Computed values

## tetragonal K2MnCl5 [#107]
r2SCAN+U+rVV10 results
average spin moment per Mn atom including induced moments: 4 μ_B

## rhombohedral NaPtF6 [#148]
DFT-r2SCAN results
average spin moment per Pt atom including induced moments: 0.99 μ_B

## trigonal KFeMo2O8 [#164]
r2SCAN+U results
average spin moment per Fe atom including induced moments: 5 μ_B

## monoclinic BaEuSiS4 [#11]
r2SCAN+U results
average spin moment per Eu atom including induced moments: 6.97 μ_B